Computed values

Within r2SCAN, rhombohedral Au₂InGe in R-3m is found to have a magnitude of e²qQ/h at the Ge site of 19.1 MHz and a highest ν_NQR(Ge) of 3.18 MHz. Within r2SCAN, tetragonal YPt₆Al in P4/mmm is found to have a λ_dip (reflectance) of 720 nm and a reflectance at the dip of 53 %. Within r2SCAN+rVV10 shifted to the HSE06 gap, monoclinic TlBiCuCl₆ in C2 is found to have a zero-frequency electronic refractive index of 2.01, an electronic part of the relative permittivity (εel) of 4.03, a n at 589 nm of 2.29, a birefringence in the long-wavelength limit of 0.154, a birefringence (λ = 589 nm) of 0.460 and a threshold energy for direct absorption of 1 per micrometer of 2.23 eV. orthorhombic CaMg₅Au₂ in Immm was studied in r2SCAN, where its bulk resistivity times mean free path along the axis where the product is largest equals 13.6 ×10⁻¹⁶ Ω m².